Simulation summary

We ran r2SCAN-D4//rev-vdW-DF2 on solid Be4(NO3)6O (molecular crystal, space group Pa-3, 8 formula units per primitive cell) (remark: the same calculation in rev-vdW-DF2 missed its lab check on differences between like compounds; melting and decomposition are ignored) and found that its log10 VP (Pa, 25 °C) is -3.5, its log10 VP (Pa, 75 °C) is -0.5, its log10 VP (Pa, 125 °C) is 1.8, its log10 VP (Pa, 175 °C) is 3.5 and its sublimation temperature at 1 Torr vapor pressure is 407 K.
We ran PBE0-D4//rev-vdW-DF2 on solid Fe2(C3H6Se2)(CO)6 (C3H6Se2 has SMILES [Se-]CCC[Se-]) (molecular crystal, space group P21, 2 formula units per primitive cell, an ordered model of a disordered crystal) (remark: the same calculation in rev-vdW-DF2 missed its lab check on differences between like compounds; melting and decomposition are ignored; this method overstates metal-organics' vapor pressures, on average over tenfold) and found that its log10 VP (Pa, 25 °C) is -0.1, its log10 VP (Pa, 75 °C) is 2.4, its log10 VP (Pa, 125 °C) is 4.2 and its sublimation temperature at 1 Torr vapor pressure is 343 K.
We ran rev-vdW-DF2 on the crystal of [Ga(hfac)3] (molecular crystal, space group P21/c, Z = 4 in the primitive cell, hypothetical structure based on the Cr analogue) (remark: this method missed its lab check on differences between like compounds; melting and decomposition are ignored; this method overstates metal-organics' vapor pressures, on average over tenfold; a very soft mode may overstate the entropy and pressure; this functional's sublimation energies depend on the pseudopotentials) and found that its log10 VP (Pa, 0 °C) is -1.2, its log10 VP (Pa, 25 °C) is 0.7 and its log10 VP (Pa, 50 °C) is 2.3.
When solid Ti(C6H10NO2)2(OtBu)2 (C6H10NO2 has SMILES CC([O-])=CC(=O)N(C)C) (molecular crystal, space group C2/c, 2 formula units per primitive cell) is calculated with r2SCAN+rVV10//rev-vdW-DF2 (remark: the same calculation in rev-vdW-DF2 missed its lab check on differences between like compounds; melting and decomposition are ignored), the log10 VP (Pa, 25 °C) is -7.2, the log10 VP (Pa, 100 °C) is -1.6, the log10 VP (Pa, 150 °C) is 1.0, the log10 VP (Pa, 200 °C) is 3.0 and the sublimation temperature at 1 Torr vapor pressure is 450 K.
We ran rev-vdW-DF2 on solid Os(C8H10O)(acac)2 (C8H10O has SMILES C1=CC2CC=CC(C1)O2) (molecular crystal, space group P-1, 2 formula units per primitive cell, hypothetical packing copied from the Ru analogue) (remark: this method missed its lab check on differences between like compounds; melting and decomposition are ignored; this method overstates metal-organics' vapor pressures, on average over tenfold; this functional's sublimation energies depend on the pseudopotentials) and found that its log10 VP (Pa, 25 °C) is -6.4, its log10 VP (Pa, 125 °C) is -0.2, its log10 VP (Pa, 175 °C) is 1.8, its log10 VP (Pa, 225 °C) is 3.4 and its sublimation temperature at 1 Torr vapor pressure is 457 K.
When solid Ti(C18H15As)2Cl4 (C18H15As has SMILES c1ccc([As](c2ccccc2)c2ccccc2)cc1) (molecular crystal, s.g. P-1, 1 formula unit per primitive cell, crystallographic disorder resolved into an ordered model) is calculated with r2SCAN-D4//rev-vdW-DF2 (remark: the same calculation in rev-vdW-DF2 missed its lab check on differences between like compounds; melting and decomposition are ignored; this method overstates metal-organics' vapor pressures, on average over tenfold; a very soft mode may overstate the entropy and pressure), the log10 VP (Pa, 25 °C) is -17.0, the log10 VP (Pa, 300 °C) is 2.2, the log10 VP (Pa, 350 °C) is 3.8, the log10 VP (Pa, 400 °C) is 5.2 and the sublimation temperature at 1 Torr vapor pressure is 571 K.
When solid Fe(C14H14O) (C14H14O has SMILES CC(CC([O-])=C1C=CC=C1)c1cc[cH-]c1) (crystallizing as discrete molecules in P212121, with Z = 4 for the primitive cell) is calculated with r2SCAN+rVV10//rev-vdW-DF2 (remark: the same calculation in rev-vdW-DF2 missed its lab check on differences between like compounds; melting and decomposition are ignored), the log10 VP (Pa, 25 °C) is -4.2, the log10 VP (Pa, 75 °C) is -1.3, the log10 VP (Pa, 125 °C) is 0.9, the log10 VP (Pa, 175 °C) is 2.6 and the sublimation temperature at 1 Torr vapor pressure is 434 K.
We ran r2SCAN+rVV10//rev-vdW-DF2 on solid Cu2(C10H21N2)2 (C10H21N2 has SMILES CCC(C)N=C(C)[N-]C(C)CC) (molecular crystal, space group C2/c, 2 formula units per primitive cell, an ordered model of a disordered crystal) (remark: the same calculation in rev-vdW-DF2 missed its lab check on differences between like compounds; melting and decomposition are ignored; the crystal's structure is less sure, from a coarse mesh; a very soft mode may overstate the entropy and pressure) and found that its log10 VP (Pa, 125 °C) is -0.7.
We ran r2SCAN+rVV10//rev-vdW-DF2 on solid Cr(C10H10)(CO)3 (C10H10 has SMILES CC1=Cc2ccccc2C1) (crystallizing as discrete molecules in P212121, with Z = 4 for the primitive cell) (remark: the same calculation in rev-vdW-DF2 missed its lab check on differences between like compounds; melting and decomposition are ignored) and found that its log10 VP (Pa, 25 °C) is -4.6, its log10 VP (Pa, 75 °C) is -1.5, its log10 VP (Pa, 125 °C) is 0.8, its log10 VP (Pa, 175 °C) is 2.5 and its sublimation temperature at 1 Torr vapor pressure is 436 K.
When solid Pt(C8H8F6NO2)2 (C8H8F6NO2 has SMILES COCCN=C(C=C([O-])C(F)(F)F)C(F)(F)F) (ordered P-1 representation of a disordered molecular crystal, 2-formula-unit primitive cell, hypothetically packed as in the analogous Pd compound) is calculated with r2SCAN+rVV10//rev-vdW-DF2 (remark: the same calculation in rev-vdW-DF2 missed its lab check on differences between like compounds; melting and decomposition are ignored), the log10 VP (Pa, 25 °C) is -9.0, the log10 VP (Pa, 75 °C) is -4.9, the log10 VP (Pa, 125 °C) is -1.9, the log10 VP (Pa, 175 °C) is 0.5 and the sublimation temperature at 1 Torr vapor pressure is 491 K.
We ran r2SCAN-D4//rev-vdW-DF2 on solid In2(C7H10F6NO2)2(Me)4 (C7H10F6NO2 has SMILES COCCNCC([O-])(C(F)(F)F)C(F)(F)F) (molecular crystal, space group P21/c, 2 formula units per primitive cell) (remark: the same calculation in rev-vdW-DF2 missed its lab check on differences between like compounds; melting and decomposition are ignored; this method overstates metal-organics' vapor pressures, on average over tenfold) and found that its log10 VP (Pa, 100 °C) is 0.5.
We ran PBE0-D4//rev-vdW-DF2 on solid Cd(C6H12N2)(Me)2 (C6H12N2 has SMILES C1CN2CCN1CC2) (molecular crystal, space group Pnma, Z = 4) (remark: the same calculation in rev-vdW-DF2 missed its lab check on differences between like compounds; melting and decomposition are ignored; this method overstates metal-organics' vapor pressures, on average over tenfold; a very soft mode may overstate the entropy and pressure) and found that its log10 VP (Pa, 25 °C) is -1.7, its log10 VP (Pa, 75 °C) is 0.8, its log10 VP (Pa, 125 °C) is 2.7, its log10 VP (Pa, 175 °C) is 4.1 and its sublimation temperature at 1 Torr vapor pressure is 382 K.
We ran rev-vdW-DF2 on Se2Cl2 (solid) (molecular crystal, space group P21/c, Z = 4 in the primitive cell) (remark: this method missed its lab check on differences between like compounds; melting and decomposition are ignored; the crystal's bond lengths may be wrong, to judge by measurements; this functional's sublimation energies depend on the pseudopotentials) and found that its log10 VP (Pa, -25 °C) is -0.6, its log10 VP (Pa, 25 °C) is 2.0, its log10 VP (Pa, 75 °C) is 3.7 and its sublimation temperature at 1 Torr vapor pressure is 302 K.
When solid Hf2(C8H14NO2)2(OiPr)6 (C8H14NO2 has SMILES COCCN=C(C)C=C(C)[O-]) (molecular crystal, space group P-1, 1 formula unit per primitive cell, hypothetical packing copied from the Zr analogue) is calculated with r2SCAN+rVV10//rev-vdW-DF2 (remark: the same calculation in rev-vdW-DF2 missed its lab check on differences between like compounds; melting and decomposition are ignored), the log10 VP (Pa, 25 °C) is -9.5, the log10 VP (Pa, 125 °C) is -1.8, the log10 VP (Pa, 175 °C) is 0.8, the log10 VP (Pa, 225 °C) is 2.8 and the sublimation temperature at 1 Torr vapor pressure is 480 K.
We ran r2SCAN+rVV10//rev-vdW-DF2 on solid Co(C6H12N3S2)3 (C6H12N3S2 has SMILES CN(C)C(=S)N=C([S-])N(C)C) (molecular crystal, space group Pca21, 4 formula units per primitive cell) (remark: the same calculation in rev-vdW-DF2 missed its lab check on differences between like compounds; melting and decomposition are ignored; a very soft mode may overstate the entropy and pressure) and found that its log10 VP (Pa, 300 °C) is -0.6.
When solid Pd(C7H5O2)2 (C7H5O2 has SMILES O=c1cccccc1[O-]) (molecular crystal, space group P21/c, 4 formula units per primitive cell) is calculated with PBE0-D4//rev-vdW-DF2 (remark: the same calculation in rev-vdW-DF2 missed its lab check on differences between like compounds; melting and decomposition are ignored; this method overstates metal-organics' vapor pressures, on average over tenfold), the log10 VP (Pa, 25 °C) is -10.1, the log10 VP (Pa, 225 °C) is 0.5, the log10 VP (Pa, 275 °C) is 1.9, the log10 VP (Pa, 325 °C) is 3.1 and the sublimation temperature at 1 Torr vapor pressure is 558 K.